Formula & Symmetry & Case & Method & Remark & Result \\
\hline
Si2N2O & Cmc21 & C on N's site next to interstitial H, charge 0 & r2SCAN & - & Bader charge of N (mean over 2 atoms 3.1 Å from the defect's centre) -2.31 e; Bader charge of N (mean over 2 atoms 3.3 Å from the defect's centre) -2.31 e; Bader charge of O (one atom 3.3 Å from the defect's centre) -1.64 e; Bader charge of Si (one atom 4.2 Å from the defect's centre) 3.12 e; Bader charge of Si (one atom 4.5 Å from the defect's centre) 3.13 e \\
short-circuited TiN(111)/Pca2_1-Hf$_{0.5}$Zr$_{0.5}$O$_2$(001)/TiN(111) heterostructure with each electrode terminated by its Ti plane & - & 8 cation planes thick, ordered alloy, at +2% biaxial strain, rock-salt TiN strained to fit the film, abrupt single-domain model, polarization counted from cubic fluorite & spin-polarized r²SCAN+rVV10 on geometries relaxed without spin & the same calculation in HSE06 missed its lab check; a band edge is near the Fermi level in r2SCAN+rVV10, so carriers may spill into the film & electron barrier (interface that the polarization points away from) 0.71 eV; electron barrier (interface that the polarization points toward) 0.26 eV; hole barrier (interface that the polarization points away from) 3.89 eV; hole barrier (interface that the polarization points toward) 4.33 eV \\